Computed values

At the DFT (r2SCAN) level, orthorhombic Ba<sub>5</sub>Mg (space group Cmmm) shows a magnetization M of 0.00 μB/atom.
According to r2SCAN+rVV10, RaYBr5 (space group C2/c) has a nearest-neighbour bond length d(Y–Br) of 2.85 angstrom and a nearest-neighbour bond length d(Ra–Br) of 3.40 angstrom.
At the DFT (r2SCAN) level, monoclinic NaGd<sub>2</sub>OsO<sub>6</sub> (space group P2<sub>1</sub>/c) shows an electron effective mass along [010] of 2.5 m₀ and a CB effective mass m<sub>e</sub>* at 21° from the a* direction of 4.8 m₀.
According to DFT (r2SCAN), hexagonal LaPd<sub>6</sub>Ga<sub>4</sub> (space group P-6m2) has a compression modulus of 139 GPa.
According to DFT (r2SCAN), CuGa5Te8 (space group C2) has a bandgap (r2SCAN, SOC not included) of 0.40 eV.
At the DFT (r2SCAN) level, Sr6Bi2Al12O27 (space group R3) shows a shear elastic modulus of 50.7 GPa, a Young's modulus of 128 GPa, a Poisson's ratio ν of 0.26, a D<sub>calc</sub> of 4.33 g/cc, a bulk modulus of 89.8 GPa and a universal elastic anisotropy (A<sub>U</sub>) of 0.05.
At the r2SCAN+rVV10 level, monoclinic K<sub>2</sub>U<sub>2</sub>HfS<sub>6</sub> (space group C2/m) shows a mean atomic volume of 27.3 Å3/atom.
At the DFT (r2SCAN) level, orthorhombic SrPd<sub>5</sub>Ag<sub>7</sub> (space group Imm2) shows an electronic density of states at the Fermi level N(E<sub>F</sub>) of 0.32 per eV per atom.
At the DFT (r2SCAN) level, orthorhombic RuSeS (space group Pmn2<sub>1</sub>) shows a bandgap (r2SCAN, SOC not included) of 0.88 eV.
According to DFT (r2SCAN), tetragonal MgCrSe<sub>2</sub> (space group P4/mmm) has a ⟨V<sub>Bader</sub>⟩(Mg) of 5.9 Å^3, a ⟨V<sub>Bader</sub>⟩(Cr) of 12.6 Å^3 and a ⟨V<sub>Bader</sub>⟩(Se) of 30.0 Å^3.
According to r2SCAN+U+rVV10, trigonal CsW<sub>3</sub>Cl<sub>9</sub> (space group P-3) has a bulk/shear modulus ratio of 1.56, a longitudinal sound velocity v<sub>L</sub> of 2.50 km/s, a shear sound velocity of 1.47 km/s, an average sound velocity of 1.63 km/s, a Θ<sub>D</sub> of 166 K and a κ<sub>ph</sub>,min of 0.35 W/m-K.
According to DFT (r2SCAN), Zr4IrCu (space group I422) has a density of states at the Fermi energy including spin-orbit interaction of 1.04 per eV per atom and a cohesive energy per atom with spin-orbit coupling (SOC) of 5.87 eV per atom.